Calculated properties

At the DFT-r2SCAN level, VCr<sub>4</sub>GaGe<sub>2</sub> (space group I4/mcm) shows a formation energy from the elements of -0.13 eV per atom. According to DFT-r2SCAN, SrFe<sub>2</sub>O<sub>4</sub> (space group C2/m) has a formation energy from the elements of -2.14 eV per atom. According to DFT-HSE06, AgBO<sub>2</sub> (space group I-42d) has a calculated bandgap of 2.88 eV. According to DFT-PBE, full-Heusler Fe<sub>2</sub>TaAl (space group Fm-3m) has a shear modulus G of 140 GPa and an E of 347 GPa.